DFT results

LAK on r²SCAN geometries run on non-crystalline In–Ga–Zn oxide with [In]:[Ga]:[Zn] = 1:2:1, O atom (bonded to 1 In and 3 Zn; 3.11 Å from the defect) at interstitial H (charge -1; as H on metal; nearest metals Zn at 1.7 Å, In at 2.0 Å, In at 2.6 Å, Zn at 3.0 Å and Ga at 3.1 Å) (remark: such values missed their lab check; a learned potential made the glass; usually not the lowest form at this charge) finished: ¹⁷O quadrupole coupling C_Q (eQV_zz/h) = -1.69 MHz
r2SCAN meta-GGA run on non-crystalline In–Ga–Zn oxide with [In]:[Ga]:[Zn] = 1:3:2, O atom (bonded to 3 Ga at 1.85 to 1.93 Å), quenched, defect-free, sample ID 2 (remark: such values missed their lab check; a learned potential made the glass) finished: ¹⁷O quadrupole coupling C_Q (eQV_zz/h) = 6.19 MHz, asymmetry η_Q of the quadrupole coupling tensor = 0.17
HSE06 on r²SCAN geometries run on amorphous InGaZnO4, O atom (bonded to 3 In and 1 Zn; to 2 In and 1 Zn without the defect; 3.29 Å from the defect) at an O vacancy holding one H (charge -1; as H on metal; the missing O was bonded to 2 In and 1 Zn; nearest metals In at 1.9 Å, Zn at 2.2 Å, In at 2.2 Å, Ga at 3.3 Å and Ga at 3.6 Å) (remark: such values missed their lab check; a learned potential made the glass; it may ionize in a larger cell; metals trap two of the electrons, and in HSE06 such forms are almost never as stable as charge +1; includes a lasting rearrangement of the glass) finished: ¹⁷O quadrupole coupling C_Q (eQV_zz/h) = 2.03 MHz
LAK on r²SCAN geometries run on non-crystalline In–Ga–Zn oxide with [In]:[Ga]:[Zn] = 3:1:2, O atom (bonded to 1 In, 1 Ga and 2 Zn; 3.16 Å from the defect) at an O vacancy (charge +2; the missing O was bonded to 3 In and 1 Zn; nearest metals Zn at 1.9 Å, In at 1.9 Å, In at 2.6 Å, In at 2.9 Å and In at 3.0 Å) (remark: such values missed their lab check; a learned potential made the glass) finished: ¹⁷O quadrupole coupling C_Q (eQV_zz/h) = -3.34 MHz
r2SCAN meta-GGA run on non-crystalline In–Ga–Zn oxide with [In]:[Ga]:[Zn] = 2:1:1, O atom (bonded to 2 In and 1 Ga; to 2 In, 1 Ga and 1 Zn without the defect; 3.08 Å from the defect) at interstitial H (charge -1; as a hydroxyl; nearest metals Ga at 2.4 Å, In at 2.7 Å, In at 2.9 Å, Zn at 2.9 Å and In at 3.1 Å) (remark: such values missed their lab check; a learned potential made the glass; the structure isn't a minimum in HSE06; it may ionize in a larger cell; metals trap two of the electrons, and in HSE06 such forms are almost never as stable as charge +1; includes a lasting rearrangement of the glass) finished: ¹⁷O quadrupole coupling C_Q (eQV_zz/h) = 4.37 MHz, asymmetry η_Q of the quadrupole coupling tensor = 0.69
r2SCAN meta-GGA run on amorphous In-Ga-Zn oxide (In:Ga:Zn = 10:1:1), O atom (bonded to 4 In; 3.42 Å from the defect) at an O vacancy holding one H (charge -1; as H on metal; the missing O was bonded to 3 In; nearest metals In at 2.1 Å, In at 2.2 Å, In at 2.4 Å, Ga at 2.9 Å and In at 3.5 Å) (remark: such values missed their lab check; a learned potential made the glass; it may ionize in a larger cell; metals trap two of the electrons, and in HSE06 such forms are almost never as stable as charge +1; includes a lasting rearrangement of the glass) finished: ¹⁷O quadrupole coupling C_Q (eQV_zz/h) = 2.21 MHz, asymmetry η_Q of the quadrupole coupling tensor = 0.88
r²SCAN with semicore states run on non-crystalline In-Ga oxide of metal composition In:Ga = 1:1, O atom (bonded to 1 In and 2 Ga at 1.82 to 2.20 Å), quenched, defect-free, sample ID 2 (remark: such values missed their lab check; a learned potential made the glass) finished: ¹⁷O quadrupole coupling C_Q (eQV_zz/h) = 4.27 MHz
r2SCAN meta-GGA run on amorphous In-Ga-Zn oxide (In:Ga:Zn = 1:1:2), O atom (bonded to 2 Ga and 1 Zn; 2.75 Å from the defect) at interstitial H (charge -1; as H on metal; nearest metals Ga at 1.6 Å, Zn at 2.1 Å, Ga at 2.6 Å, Zn at 2.7 Å and Ga at 3.1 Å) (remark: such values missed their lab check; a learned potential made the glass; usually not the lowest form at this charge) finished: ¹⁷O quadrupole coupling C_Q (eQV_zz/h) = 5.11 MHz, asymmetry η_Q of the quadrupole coupling tensor = 0.11